DFT results

At the r2SCAN on r2SCAN+rVV10 geometries level, a freestanding (100)-oriented tetragonal HfO2 (P42/nmc) thin film with a thickness of 8 cation layers (2 adsorbed H2O per face per 37 Å² surface unit cell, indices based on a 3.6 × 3.6 × 5.2 Å unit cell) (remark: not checked against measurements) shows an energy measured from the monoclinic (P21/c) bulk and a reservoir of free H2O at 0 K of 186.3 meV per cation and a relative energy of the parent bulk polymorph, referenced to bulk monoclinic P21/c of 147.5 meV per cation.
At the PBEsol on r2SCAN+rVV10 geometries level, a freestanding Hf0.5Zr0.5O2 membrane with (111) faces and 5 cation layers, derived from the monoclinic P21/c polymorph (Hf/Zr alternating plane by plane, after adsorption of 2 H2O per side per 49 Å² cell) (remark: not checked against measurements) shows an energy measured from the monoclinic (P21/c) bulk and a reservoir of free H2O at 0 K of 88.4 meV per cation.